Simulation summary

## RbKPdP2 (rubidium potassium palladium phosphide) in Cmcm, element: Rb
r2SCAN+rVV10 results
lowest frequency by r2SCAN with dispersion forces among the optical phonons at the zone's centre and the waves that double the cell: 41 cm⁻¹

## Cs2PoI6 in Fm-3m, element: Cs
r2SCAN+rVV10 results
lowest frequency by r2SCAN with dispersion forces among the optical phonons at the zone's centre and the waves that double the cell: 9 cm⁻¹